Computed values

Ga/P-codoped Hf0.5Zr0.5O2 in the antipolar Pbca phase, 3.12 cation% Ga and 3.12 cation% P, stress-free, one quasi-random Hf15Zr15GaPO64 cell by r2SCAN+rVV10 => effective coordination number around P 3.9, mean P bond length 1.559 angstrom, effective coordination number around O 3.2, mean O bond length 2.093 angstrom